Calculated properties

- LaNiP [I41md]: DFT-PBE volume 19.2 Å^3/atom
- tetragonal strontium chromium osmium oxide (Sr₂CrOsO₆) [I4/m]: DFT (r2SCAN) volume 11.9 Å^3/atom